Relaxed structures from a DFT study of an O vacancy near the interface of amorphous ZrO2 on amorphous SiO2

They can include metastable forms and reference structures, such as a clean host or a free molecule. Learned potentials proposed many of the starting structures, and made any amorphous part.

A periodic cell (O299Si70Zr80, charge +1, net moment 1 μB), relaxed in HSE06:
449
Lattice="11 11 0 -11 11 0 0 0 24.5741" pbc="T T T"
O -3.966 14.638 0.045
Zr -2.965 7.37 0.138
Si -2.93 13.37 0.122
O 7.052 14.684 0.117
Zr -2.972 18.359 0.126
Si 8.029 13.383 0.227
Zr -7.762 10.732 0.251
Zr 3.312 10.787 0.272
O 0.739 8.775 0.542
O 0.771 19.666 0.482
O 1.189 3.288 0.581
O 1.217 14.297 0.591
O -3.9 12.215 0.794
Zr -6.676 7.594 0.927
Zr 4.321 7.59 0.949
O 7.086 12.26 0.98
O -1.67 2.825 1.124
O -1.684 13.81 1.081
Zr -0.387 4.686 1.19
O -4.774 8.024 1.234
O 6.233 8.015 1.242
Zr -0.394 15.66 1.169
O -9.453 11.273 1.325
O 1.642 11.291 1.33
Zr -0.222 21.274 1.267
O -1.982 8.744 1.417
Zr -0.19 10.425 1.387
O -1.97 19.717 1.418
O -2.273 5.878 1.545
Zr -3.72 10.088 1.495
Zr 7.284 10.107 1.52
O -2.295 16.825 1.478
O -7.573 9.295 1.917
O -7.066 11.875 1.877
O 3.996 11.905 1.929
O 3.418 9.271 1.969
O 9.105 11.149 2.038
O -1.989 11.153 2.06
Zr -8.786 13.144 2.112
Zr 2.243 13.139 2.121
O 0.649 5.918 2.347
Zr -5.327 12.999 2.307
O 0.618 16.898 2.347
O -6.824 14.386 2.427
O 3.443 6.681 2.538
O 3.442 17.712 2.527
O 4.18 14.392 2.578
Zr 5.68 12.979 2.768
O -5.1 10.92 2.949
O 0.204 9.137 3.014
O 5.866 10.819 2.982
O 0.167 12.47 2.97
O -3.67 13.972 2.978
O 7.418 14.026 3.05
O 0.218 20.088 2.983
O 0.268 1.649 3.079
Zr -1.701 1.917 3.162
Zr -3.097 5.003 3.248
Zr -1.745 12.907 3.168
Zr -3.149 15.96 3.163
O -1.153 4.166 3.276
Zr 1.685 7.692 3.303
O -3.484 9.108 3.315
O 7.563 9.15 3.335
O -1.211 15.136 3.251
Zr 1.68 18.662 3.325
Zr -1.655 8.285 3.436
O 1.749 3.628 3.465
Zr -7.223 10.513 3.534
O 1.554 14.509 3.467
Zr -1.648 19.27 3.462
Zr 3.742 10.488 3.567
O -5.079 16.445 3.643
Zr 3.916 4.984 3.698
O -5.022 5.506 3.703
Zr 3.995 16.086 3.743
O 2.554 12.043 3.986
O -8.359 12.084 4.032
O -2.695 17.629 4.294
Zr 0.397 5.051 4.391
O -2.64 6.668 4.388
O 8.236 11.605 4.422
Zr 0.361 16.017 4.386
O -0.055 7.153 4.485
O -8.204 8.823 4.543
O -2.797 11.614 4.458
O -0.073 18.134 4.513
O 2.748 8.8 4.572
O 2.221 6.015 4.699
O 5.355 12.717 4.691
O 2.196 17.006 4.66
Zr -4.228 10.081 4.906
Zr 6.721 10.107 4.91
Zr 1.156 2.035 5.073
Zr 1.139 13.024 5.069
O -6.217 10.284 5.243
O -0.99 2.371 5.279
O -1.776 9.099 5.344
O 4.724 10.18 5.273
O -0.999 13.373 5.256
O -7.063 14.801 5.409
O 3.876 14.902 5.404
O -1.747 20.051 5.378
O -3.365 4.441 5.52
O -4.833 8.19 5.548
O 6.174 8.177 5.508
O -3.396 15.393 5.466
O 4.513 6.258 5.698
O -10.698 11.198 5.709
O 0.292 11.192 5.717
Zr -4.446 17.218 5.661
O 4.491 17.316 5.665
Zr -4.455 6.228 5.774
O 1.28 3.912 5.889
O 1.263 14.918 5.888
O -0.807 5.342 6.098
O -0.84 16.324 6.085
Zr -6.839 8.425 6.236
Zr 4.166 8.378 6.24
Zr -1.77 11.407 6.178
Zr 9.221 11.415 6.168
Zr -1.167 7.346 6.302
Zr -1.155 18.326 6.347
Zr 4.458 13.21 6.431
Zr -1.969 14.675 6.637
Zr -1.93 3.674 6.66
Zr 2.769 5.189 6.684
O 2.427 12.646 6.71
Zr -6.678 13.289 6.71
Zr 2.762 16.185 6.679
O -3.663 10.67 6.787
O 7.332 10.684 6.763
O -8.636 12.639 6.821
O -2.965 17.724 7.119
O -2.934 6.785 7.152
O 0.47 8.089 7.226
Zr -10.092 10.135 7.247
O 0.49 19.1 7.225
Zr 0.906 10.13 7.252
O -2.621 12.873 7.26
O 8.39 12.876 7.263
O 2.834 9.713 7.416
O -8.154 9.752 7.399
O 3.17 18.057 7.545
O 3.171 7.028 7.566
O -6.083 11.556 7.613
O 4.9 11.563 7.63
O 5.923 13.888 7.684
O -1.116 10.364 7.841
O 9.889 10.379 7.841
O -5.089 13.891 7.798
O 5.108 8.738 7.998
O -5.894 8.762 8.005
O 3.436 14.697 8.026
O 3.433 3.676 8.055
O 1.277 5.525 8.123
O 1.258 16.533 8.105
O 0.048 3.05 8.174
O -5.166 5.778 8.204
O 0.068 14.035 8.159
Zr -4.2 11.965 8.343
Zr 6.778 11.988 8.336
O -5.193 16.75 8.317
O -2.164 4.275 8.586
Zr 1.863 13.254 8.643
O -2.167 15.266 8.568
Zr 1.779 2.216 8.763
O -9.991 11.367 8.834
O 1.009 11.41 8.793
Zr 1.668 7.43 8.911
Zr 1.673 18.417 8.91
Zr -3.196 6.052 9.072
Zr -6.977 10.361 9.082
Zr 4.023 10.358 9.068
Zr -3.202 17.038 9.069
Zr 5.133 15.003 9.349
O -1.185 17.524 9.327
Zr -0.154 4.663 9.377
O -1.193 6.523 9.388
Zr -6.094 7.38 9.443
Zr -0.155 15.632 9.355
Zr 4.909 7.372 9.458
Zr -5.855 15.038 9.477
O -7.574 12.325 9.647
O 3.4 12.308 9.645
O -4.92 10.458 9.718
O 6.077 10.457 9.713
O 8.44 12.099 9.75
O -7.81 8.531 9.751
O 3.185 8.512 9.758
O 0.425 8.93 9.754
Zr -0.836 10.771 9.836
Zr 10.144 10.765 9.835
O -2.562 12.092 9.757
O 0.424 19.908 9.755
O -4.066 7.615 9.926
O 6.946 7.624 9.91
O 3.774 16.814 10.048
O 3.797 5.795 10.109
O 6.006 13.222 10.152
O -4.101 4.628 10.297
O -5.006 13.22 10.26
O -4.065 15.615 10.349
O 1.416 14.554 10.435
O 1.402 3.568 10.454
O 1.077 6.269 10.616
O 1.073 17.246 10.593
Zr -2.993 13.869 10.739
Zr 8.004 13.898 10.69
O -1.926 9.284 10.796
O 9.079 9.276 10.797
O -1.156 3.757 11.024
O -1.143 14.721 11.017
Zr -0.591 18.637 11.041
O -0.108 1.009 11.131
Zr -0.582 7.666 11.068
Zr -3.938 9.371 11.133
Zr 7.061 9.37 11.119
O 4.023 14.659 11.138
O -0.127 11.957 11.192
O -6.992 14.66 11.227
O -5.887 8.343 11.43
O 5.114 8.343 11.427
O -7.107 10.595 11.433
O 3.883 10.591 11.43
Zr 2.606 5.094 11.648
Zr -6.765 12.673 11.598
Zr 4.211 12.679 11.555
Zr 2.617 16.083 11.586
O -2.087 17.613 11.979
Zr 0.236 2.655 12.08
O -2.046 6.654 12.066
Zr 0.275 13.638 12.064
O -3.665 10.879 12.328
O 7.366 10.875 12.314
Si -6.819 9.305 12.362
Si 4.188 9.309 12.361
O -8.63 12.907 12.514
O 2.396 12.927 12.526
O -3.057 13.388 12.611
O 7.944 13.395 12.56
O 0.396 7.823 12.744
O 0.38 18.715 12.727
O 5.5 12.594 13.021
O 7.251 8.187 13.112
O -5.507 12.587 13.096
O 1.021 4.365 13.181
O 3.478 5.912 13.227
O -3.746 8.212 13.156
O -8.086 8.693 13.154
O 2.952 8.688 13.195
Si -3.949 12.177 13.238
Si 7.053 12.185 13.191
O 0.967 15.357 13.196
O 3.494 16.901 13.169
Si -2.641 18.003 13.421
Si -2.603 7.073 13.497
O -5.797 9.733 13.58
O 5.228 9.739 13.563
O 0.297 1.875 13.917
O 0.326 12.87 13.921
Si -9.165 12.426 13.995
Si 1.863 12.427 14.008
O -9.027 10.856 14.128
O 2.019 10.857 14.136
O -3.335 16.8 14.236
Si 0.075 7.615 14.301
Si -4.837 8.674 14.322
Si 6.181 8.662 14.29
Si 0.044 18.55 14.287
O -3.269 5.888 14.361
O -1.564 18.725 14.396
O -1.345 4.183 14.45
O -1.526 7.827 14.451
Si -8.727 9.345 14.51
Si 2.328 9.357 14.549
Si 4.324 17.048 14.543
Si 0.245 4.593 14.63
Si 4.333 6.053 14.588
O -5.645 7.317 14.598
O 5.377 7.31 14.581
O -1.375 15.184 14.587
O 7.454 11.915 14.729
Si 0.228 15.567 14.665
O -3.501 11.886 14.759
O -5.963 15.607 14.82
O 5.084 15.628 14.762
O 0.433 6.168 14.883
O 0.426 17.141 14.942
O 0.911 19.675 15.037
O 0.975 8.682 15.093
O 2.795 13.133 15.098
O -8.248 13.156 15.081
Si -2.582 4.783 15.333
Si -2.669 15.816 15.347
O 7.072 9.374 15.432
O -3.946 9.379 15.475
O -7.667 9.287 15.72
O 3.382 9.316 15.771
O -3.766 3.829 15.917
Si -3.283 10.823 15.935
Si 7.632 10.849 15.908
O -3.813 14.816 15.945
O 3.465 17.28 15.914
O 0.696 3.887 16.006
O 3.536 6.339 15.987
O 0.718 14.844 16.022
Si 5.619 14.93 16.127
Si -5.43 14.882 16.175
O -1.73 10.855 16.431
O 4.975 13.472 16.419
O 9.156 10.918 16.466
O -6.094 13.424 16.455
O -1.853 5.445 16.609
Si -7.65 12.983 16.57
Si 3.442 12.997 16.568
O -2.114 16.698 16.584
O 0.25 1.457 17.033
O 0.367 12.387 17.049
O -7.972 11.496 17.081
O 3.227 11.516 17.139
Si -7.65 9.933 17.197
O 6.727 11.248 17.177
Si 0.862 2.954 17.309
Si 3.378 9.932 17.262
O -4.075 11.263 17.262
Si 0.94 13.907 17.312
Si 4.302 6.219 17.419
O -5.962 15.766 17.441
O 5.074 15.833 17.376
Si 4.171 17.189 17.376
O 2.462 2.906 17.564
O 5.546 7.237 17.612
Si -0.941 11.614 17.639
O 2.541 13.909 17.558
O -5.763 7.365 17.686
Si 9.968 11.673 17.652
O -6.195 9.887 17.796
O 4.77 9.698 17.985
Si -2.107 5.72 18.172
O -8.591 9.059 18.169
O 2.34 9.135 18.209
Si -2.058 16.763 18.187
O -3.453 6.526 18.328
Si 6.163 10.348 18.372
Si -4.814 10.371 18.365
O -1.805 12.768 18.405
O 9.113 12.813 18.453
O 3.047 17.436 18.516
O 3.242 6.6 18.576
O 0.125 3.478 18.662
O -0.887 6.581 18.749
O 7.08 9.062 18.725
O 0.217 14.418 18.67
O -0.708 17.497 18.671
Si -4.593 7.509 18.789
O -4.014 9.018 18.753
O -0.587 10.557 18.819
O 10.36 10.59 18.79
O -2.241 15.287 18.789
O -3.246 17.582 18.83
Si 6.513 7.549 18.868
O -2.318 4.345 18.979
Si -1.281 14.082 19.198
Si 2.612 18.845 19.227
Si -1.341 3.109 19.271
Si 2.601 7.93 19.272
O -5.031 11.255 19.679
O 6.002 11.27 19.667
O 1.211 7.518 19.898
O 1.235 18.6 19.968
Si -0.335 7.227 20.106
Si -0.304 18.209 20.06
O -5.065 7.092 20.285
O 5.819 7.261 20.297
Si -1.093 10.217 20.323
Si 9.893 10.187 20.288
O -7.325 8.325 20.367
O -1.112 19.579 20.386
O 3.54 8.442 20.507
O -1.078 8.615 20.488
O -2.586 10.756 20.605
O 8.423 10.739 20.656
O -1.35 13.919 20.818
O -1.352 2.871 20.887
Si -3.989 11.496 20.869
Si 7.014 11.479 20.889
O -3.801 13.081 21
O 7.197 13.06 21.062
O -0.521 6.176 21.332
Si -6.257 7.528 21.29
Si 4.648 7.604 21.345
O -0.543 17.159 21.282
O -0.08 21.884 21.339
O -0.122 10.944 21.403
Si -2.647 13.881 21.783
Si -2.649 2.841 21.865
O 3.912 6.279 21.916
O 3.966 17.257 21.918
O -3.208 4.307 22.238
O 6.295 10.909 22.207
O -4.67 10.952 22.217
O -3.241 15.327 22.178
O -5.606 8.485 22.447
O 5.343 8.476 22.548
O 0.982 1.858 22.814
O 1.026 7.559 22.828
Si -10.58 11.322 22.799
O 1.002 12.902 22.82
Si -0.348 17.576 22.837
O 1.028 18.491 22.767
Si -0.334 6.625 22.876
Si 0.419 11.375 22.854
O -5.835 15.222 22.9
O 5.199 15.202 22.926
O 2.571 4.108 23.002
O 2.597 15.12 23
Si 3.844 5.15 23.088
O -9.289 10.266 23.138
Si 3.883 16.136 23.096
Si -4.903 9.733 23.212
O 1.71 10.32 23.169
O -2.37 13.103 23.194
O -1.591 7.487 23.347
Si 6.107 9.724 23.25
O 8.569 13.066 23.29
Si -4.337 15.606 23.345
O -1.588 18.452 23.335
Si -4.313 4.605 23.39
Si 1.946 2.802 23.739
Si 1.975 13.823 23.748
Si 1.588 19.651 23.694
O -4.223 6.138 23.807
Si 1.568 8.731 23.764
O -4.234 17.125 23.803
O -0.219 5.409 23.95
O -0.228 16.36 23.911
O -3.539 9.346 24.002
O 7.489 9.35 24.012
O 10.416 10.999 23.993
O -7.837 8.602 24.066
O 3.149 8.658 24.128
O -0.555 11.104 24.087
O -7.941 12.793 24.351
O 3.097 12.818 24.355
O 3.893 5.937 24.493
O -5.801 10.278 24.465
O 5.267 10.292 24.535
O 3.921 16.921 24.503

A periodic cell (O299Si70Zr80), relaxed in HSE06:
449
Lattice="11 11 0 -11 11 0 0 0 24.5741" pbc="T T T"
Zr -2.96 7.375 0.123
O -3.961 14.668 0.07
O 7.053 14.689 0.116
Si -2.955 13.39 0.191
Si 8.011 13.37 0.217
Zr -2.964 18.367 0.152
Zr -7.698 10.774 0.26
Zr 3.27 10.758 0.306
O 0.742 8.682 0.459
O 0.773 19.745 0.538
O 1.214 3.285 0.574
O 1.196 14.308 0.599
O -3.889 12.244 0.917
Zr -6.663 7.609 0.954
Zr 4.32 7.577 0.952
O 7.055 12.246 0.953
O -1.68 2.801 1.105
O -1.685 13.843 1.119
Zr -0.39 4.668 1.175
O -4.751 8.035 1.246
O 6.224 8.006 1.243
Zr -0.391 15.693 1.202
Zr -0.211 10.296 1.268
O -9.376 11.293 1.334
O 1.559 11.279 1.331
O -1.97 8.737 1.415
O -1.971 19.735 1.423
Zr -0.191 21.379 1.356
O -2.275 5.835 1.456
Zr -3.698 10.121 1.505
Zr 7.272 10.095 1.522
O -2.289 16.872 1.553
O -7.542 9.314 1.938
O -7.023 11.928 1.896
O 3.962 11.86 1.942
O 3.378 9.254 1.967
O 9.047 11.142 2.046
O -1.888 11.166 2.04
Zr 2.244 13.148 2.132
Zr -8.776 13.151 2.115
O 0.634 5.903 2.337
O 0.633 16.936 2.353
O 3.465 6.671 2.549
O 4.195 14.346 2.523
O -6.817 14.4 2.548
O 3.427 17.718 2.529
Zr -5.325 13.011 2.616
Zr 5.669 12.937 2.769
O -5.128 10.856 2.941
O 0.208 1.513 3.011
O 0.23 9.093 2.968
O 5.848 10.787 2.989
O 7.385 14.005 3.012
O 0.215 20.14 3.015
Zr -3.149 4.985 3.139
O 0.254 12.675 3.064
O -3.616 14.016 3.066
Zr -1.733 1.907 3.159
O -1.202 4.165 3.244
Zr -1.699 12.933 3.163
Zr 1.686 7.645 3.308
O 7.536 9.102 3.331
O -3.424 9.205 3.338
O -1.156 15.168 3.283
Zr -3.103 16.008 3.278
Zr 1.694 18.706 3.33
Zr -1.646 19.279 3.449
O 1.585 3.544 3.459
Zr -1.64 8.311 3.466
Zr -7.221 10.546 3.548
O 1.753 14.644 3.466
O -5.082 5.488 3.604
Zr 3.722 10.463 3.588
Zr 3.906 16.017 3.698
O -5.03 16.476 3.747
Zr 3.985 5.037 3.789
O 2.562 12.037 4.001
O -8.379 12.11 4.032
O -2.709 6.672 4.262
Zr 0.361 5.024 4.387
O -2.751 11.627 4.428
O 8.19 11.595 4.422
Zr 0.4 16.067 4.4
O -2.615 17.657 4.395
O -0.076 7.131 4.499
O -0.042 18.172 4.507
O -8.202 8.85 4.555
O 2.737 8.777 4.582
O 2.197 5.983 4.672
O 5.333 12.711 4.696
O 2.216 17.051 4.691
Zr 6.723 10.047 4.922
Zr -4.29 10.202 4.882
Zr 1.119 2.029 5.061
Zr 1.152 13.047 5.073
O -1.03 2.378 5.236
O 4.729 10.139 5.276
O -6.307 10.379 5.333
O -0.985 13.378 5.289
O -3.444 4.45 5.444
O -1.714 9.064 5.38
O -7.122 14.771 5.432
O 3.908 14.926 5.415
O -1.768 20.097 5.357
O -4.876 8.282 5.455
O -3.329 15.431 5.532
Zr -4.454 6.304 5.602
O 6.16 8.117 5.552
O 4.468 6.224 5.696
O -10.726 11.2 5.697
O 0.298 11.214 5.723
O 4.523 17.347 5.674
Zr -4.467 17.168 5.842
O 1.244 3.899 5.894
O 1.282 14.931 5.887
O -0.873 5.314 6.058
O -0.795 16.357 6.113
Zr 4.141 8.35 6.247
Zr -1.777 11.43 6.184
Zr 9.206 11.391 6.152
Zr -6.556 12.963 6.229
Zr -1.153 7.327 6.334
Zr -6.842 8.443 6.254
Zr -1.166 18.353 6.321
Zr 4.473 13.222 6.446
Zr -2.037 3.677 6.587
Zr 2.755 5.125 6.713
O -3.677 10.704 6.749
O -8.583 12.604 6.704
O 2.445 12.655 6.72
Zr -1.887 14.674 6.678
Zr 2.795 16.2 6.694
O 7.322 10.655 6.773
O -2.988 6.769 7.091
O 0.477 8.091 7.225
Zr -10.094 10.155 7.242
O 8.379 12.858 7.242
O -2.923 17.771 7.173
O 0.475 19.11 7.232
Zr 0.892 10.132 7.251
O -2.621 12.894 7.271
O -8.173 9.711 7.44
O 2.82 9.698 7.424
O -5.199 13.805 7.539
O 3.188 6.997 7.592
O 4.898 11.562 7.631
O 3.178 18.055 7.556
O -6.122 11.516 7.663
O 5.941 13.88 7.708
O -1.128 10.367 7.835
O 9.888 10.37 7.832
O -5.884 8.74 8.017
O 5.099 8.736 7.993
O 3.45 14.696 8.037
O 3.343 3.754 8.131
O 1.2 5.561 8.075
O 0.074 14.061 8.149
O 1.282 16.536 8.125
O 0.089 3.013 8.183
O -5.141 16.735 8.154
O -5.213 5.752 8.301
Zr -4.248 12.001 8.327
Zr 6.784 11.969 8.332
O -2.159 4.28 8.511
Zr 1.881 2.248 8.646
Zr 1.868 13.254 8.643
O -2.155 15.249 8.615
O -9.984 11.39 8.807
O 0.99 11.424 8.782
Zr 1.668 7.427 8.905
Zr 1.672 18.435 8.903
Zr -3.219 6.028 9.031
Zr -6.98 10.347 9.108
Zr 4.022 10.352 9.066
Zr -3.186 17.036 9.091
Zr -0.161 4.631 9.332
Zr -5.878 14.955 9.277
O -1.218 6.516 9.357
Zr 4.895 7.362 9.443
Zr 5.13 15 9.384
Zr -0.128 15.648 9.38
O -1.182 17.51 9.38
Zr -6.092 7.361 9.46
O 0.426 8.926 9.739
O 6.075 10.439 9.707
O -4.918 10.455 9.731
O -2.547 12.102 9.741
O 8.436 12.081 9.745
O -7.595 12.303 9.671
O 3.388 12.299 9.652
O -7.813 8.502 9.775
O 3.197 8.512 9.765
Zr -0.853 10.78 9.831
Zr 10.165 10.762 9.829
O 0.425 19.918 9.775
O -4.055 7.595 9.929
O 6.925 7.602 9.912
O 3.799 5.8 10.062
O -4.965 13.224 10.062
O 3.772 16.797 10.085
O 5.989 13.195 10.185
O -4.064 4.59 10.296
O -4.117 15.615 10.279
O 1.406 3.56 10.445
O 1.422 14.55 10.444
O 1.077 6.262 10.591
O 1.078 17.253 10.609
Zr -2.975 13.906 10.665
Zr 7.991 13.856 10.718
O -1.926 9.274 10.774
O 9.074 9.268 10.789
O -1.169 3.721 10.992
Zr -0.593 7.651 11.039
O -1.127 14.729 11.027
Zr -3.936 9.362 11.117
Zr 7.062 9.359 11.111
O -6.962 14.638 11.118
Zr -0.579 18.645 11.063
O -0.132 0.955 11.187
O -0.116 11.947 11.194
O 4.024 14.65 11.177
O -5.881 8.337 11.442
O 5.117 8.33 11.43
O -7.119 10.584 11.438
O 3.887 10.581 11.435
Zr 2.628 5.063 11.572
Zr -6.816 12.678 11.576
Zr 4.214 12.667 11.564
Zr 2.617 16.082 11.605
Zr 0.244 2.65 12.04
O -2.07 17.615 12.017
O -2.04 6.644 12.067
Zr 0.272 13.623 12.07
O -3.624 10.86 12.325
O 7.336 10.867 12.312
Si -6.815 9.303 12.368
Si 4.19 9.296 12.361
O -8.621 12.909 12.526
O 2.389 12.909 12.531
O -3.052 13.392 12.537
O 7.92 13.383 12.592
O 0.379 7.838 12.721
O 0.39 18.732 12.752
O -5.485 12.591 13.008
O 7.26 8.188 13.128
O 5.477 12.576 13.058
O 1.005 4.352 13.154
O 3.486 5.868 13.183
O -3.746 8.206 13.153
O -8.075 8.697 13.177
O 2.95 8.676 13.196
Si -3.93 12.183 13.182
Si 7.031 12.165 13.21
O 0.972 15.341 13.212
O 3.486 16.919 13.185
Si -2.604 7.068 13.493
Si -2.627 18.015 13.454
O -5.789 9.746 13.577
O 5.219 9.725 13.575
O 0.289 1.891 13.903
O 0.321 12.853 13.93
Si -9.184 12.426 14
Si 1.861 12.418 14.014
O -9.061 10.853 14.131
O 2.035 10.852 14.162
Si 0.071 7.61 14.277
Si 6.171 8.644 14.294
Si -4.829 8.685 14.315
O -3.314 16.819 14.287
Si 0.054 18.554 14.308
O -1.362 4.179 14.438
O -3.28 5.889 14.358
O -1.529 7.822 14.449
O -1.552 18.748 14.426
Si 4.325 6.024 14.548
Si -8.722 9.353 14.524
Si 0.233 4.582 14.598
O -5.646 7.336 14.613
O 5.368 7.284 14.553
Si 2.331 9.343 14.552
O -1.377 15.161 14.583
Si 4.32 17.069 14.553
O -3.52 11.921 14.725
O 7.453 11.881 14.741
Si 0.224 15.556 14.672
O -5.959 15.585 14.802
O 5.074 15.646 14.773
O 0.425 6.159 14.85
O 0.414 17.131 14.945
O 0.974 8.667 15.082
O -8.258 13.142 15.089
O 2.782 13.146 15.101
O 0.936 19.658 15.073
Si -2.593 4.781 15.323
Si -2.655 15.798 15.367
O 7.05 9.348 15.455
O -3.938 9.403 15.458
O -7.654 9.324 15.73
O 3.379 9.294 15.782
O -3.778 3.831 15.916
O 3.523 6.316 15.946
Si 7.615 10.822 15.926
Si -3.295 10.859 15.903
O 3.459 17.301 15.925
O 0.679 3.884 15.985
O -3.815 14.81 15.956
O 0.707 14.848 16.043
Si 5.609 14.943 16.133
Si -5.435 14.878 16.168
O -1.745 10.905 16.405
O 4.964 13.486 16.426
O 9.133 10.891 16.503
O -6.11 13.427 16.465
O -1.863 5.44 16.602
Si -7.667 12.989 16.582
Si 3.432 13.001 16.568
O -2.059 16.627 16.619
O 0.224 1.461 17.03
O -7.99 11.51 17.115
O 3.223 11.514 17.124
O 0.36 12.395 17.061
Si -7.651 9.95 17.215
O 6.695 11.241 17.18
O -4.092 11.284 17.233
Si 0.836 2.962 17.294
Si 3.363 9.93 17.264
Si 0.934 13.912 17.33
Si 4.29 6.225 17.379
O -5.967 15.776 17.424
O 5.071 15.85 17.383
Si 4.162 17.203 17.388
O 2.436 2.92 17.561
O 5.53 7.25 17.569
Si -0.956 11.626 17.633
O 2.536 13.905 17.57
O -5.785 7.39 17.702
Si 9.952 11.675 17.667
O -6.203 9.915 17.83
O 4.742 9.697 18.015
Si -2.131 5.724 18.159
O -8.589 9.06 18.177
O 2.313 9.143 18.207
Si -2.049 16.743 18.219
O -3.475 6.537 18.303
Si 6.142 10.344 18.382
Si -4.803 10.395 18.355
O -1.802 12.772 18.436
O 9.086 12.821 18.449
O 3.232 6.608 18.536
O 3.039 17.438 18.531
O 0.094 3.492 18.643
O -0.914 6.588 18.736
O -4.007 9.036 18.738
O 7.066 9.058 18.714
O 0.218 14.415 18.698
O -0.717 17.503 18.711
Si -4.597 7.53 18.788
Si 6.496 7.544 18.832
O -0.616 10.532 18.781
O 10.366 10.621 18.826
O -3.268 17.573 18.78
O -2.232 15.291 18.878
O -2.348 4.354 18.975
Si 2.613 18.852 19.242
Si -1.368 3.12 19.261
Si 2.587 7.923 19.253
Si -1.271 14.073 19.25
O -4.987 11.287 19.667
O 5.988 11.261 19.68
O 1.202 7.485 19.87
O 1.237 18.62 19.987
Si -0.344 7.214 20.094
Si -0.302 18.226 20.09
O -5.053 7.116 20.291
O 5.798 7.246 20.257
Si -1.077 10.21 20.302
Si 9.889 10.204 20.319
O -7.318 8.328 20.378
O -1.115 19.595 20.402
O 3.522 8.429 20.493
O -1.066 8.611 20.486
O -2.558 10.757 20.627
O 8.41 10.746 20.664
O -1.368 2.88 20.877
Si -3.963 11.499 20.877
Si 7.001 11.487 20.898
O -1.325 13.884 20.87
O -3.777 13.08 21.038
O 7.182 13.071 21.044
O -0.542 6.155 21.31
Si -6.251 7.53 21.302
Si 4.646 7.603 21.322
O -0.059 10.948 21.332
O -0.523 17.187 21.321
O -0.102 21.889 21.391
Si -2.625 13.865 21.84
Si -2.665 2.847 21.856
O 3.922 6.282 21.91
O 3.971 17.254 21.92
O -3.22 4.312 22.232
O -4.669 10.935 22.202
O 6.291 10.934 22.227
O -3.202 15.324 22.207
O -5.601 8.48 22.466
O 5.351 8.49 22.502
O 0.996 1.881 22.803
O 1.05 7.522 22.751
Si -10.571 11.347 22.837
Si 0.446 11.351 22.805
O 1.017 12.882 22.827
O 1.029 18.534 22.826
Si -0.319 6.595 22.855
O -5.804 15.233 22.883
O 5.192 15.203 22.939
Si -0.344 17.619 22.874
O 2.595 4.113 22.988
O 2.598 15.116 23.023
Si 3.869 5.149 23.08
O 1.73 10.29 23.139
Si 3.88 16.142 23.111
Si -4.879 9.728 23.217
Si 6.087 9.73 23.248
O -9.276 10.298 23.162
O -1.563 7.466 23.348
O -2.392 13.091 23.261
O 8.544 13.06 23.273
O -1.592 18.494 23.347
Si -4.317 4.612 23.393
Si -4.313 15.616 23.359
Si 1.971 2.81 23.729
Si 1.597 8.683 23.696
O -4.229 6.148 23.795
Si 1.965 13.819 23.771
O -4.212 17.139 23.798
Si 1.59 19.701 23.752
O -0.185 5.381 23.923
O -0.24 16.401 23.946
O -3.507 9.354 23.995
O 7.463 9.351 24.02
O -0.568 11.03 23.991
O -7.829 8.633 24.102
O 3.162 8.624 24.107
O 10.449 11.065 24.059
O -7.908 12.801 24.321
O 3.071 12.814 24.406
O 3.914 5.926 24.491
O -5.75 10.286 24.479
O 5.222 10.278 24.52
O 3.922 16.942 24.508
